compound & symmetry & system & functional & remark & result \\
\hline
ordered In0.8Ga0.2As0.8P0.2 & R3m & - & rSCAN & doubtful: it includes the strain energy of another functional's geometry & formation enthalpy -0.36 eV/atom \\
CrV2MoO6 & R3 & (0001) biaxial strain, ε = -2.4% & DFT-PBEsol & - & average volume per atom 9.3 Å3/atom \\